DFT results

Within r2SCAN+rVV10, a (111)-oriented surface of Th2InSb [Fm-3m] is found to have a surface energy per unit area of 0.9 J/m2.
A (110)-oriented surface of VW [Fd-3m] was studied in DFT (PBEsol), where its surface energy per unit area equals 3.2 J/m2.